First-principles data

Calculations on the reaction Ru(tmm)(CO)3* → Ru(CO)3* + tmm* on Ru(0001) precovered with 7.5 NH per nm² (1.59 nm² cell, tmm: trimethylenemethane) with rev-vdW-DF2 (remark: the barrier may be too high, as the path starts above the reactants' lowest state; DFT didn't follow the whole path) yield a Ru-C distance in the transition state (breaking bond) of 2.16 Å, a magnitude of the transition state's imaginary frequency (rigid slab) of 135 cm-1, a net Bader charge on the adsorbate in the transition state of -1.45 e and a zero-point correction to the forward barrier of -0.06 eV.